Ce2CuAgO2S2 (P21/m), superlattice period 2 + 2 by PBEsol (remark: doubtful: a label or description may not fit the structure that was computed) → average distance from Cu to its 4 nearest neighbors 2.379 angstrom